{"formula": "amorphous InGaZnO_x (In/Ga/Zn molar ratio 4/2/3)", "case": "O atom (bonded to 3 In and 1 Zn; 3.48 Å from the defect) at an O vacancy (charge 0; the missing O was bonded to 2 In and 2 Zn; nearest metals Zn at 1.8 Å, In at 1.9 Å, Zn at 2.1 Å, In at 2.4 Å and Ga at 3.4 Å)", "xc": "LAK on r2SCAN geometries", "remark": "such values missed their lab check; a learned potential made the glass; the sign means little, as η is near 1", "quadrupole coupling C_Q of ¹⁷O [MHz]": 2.38}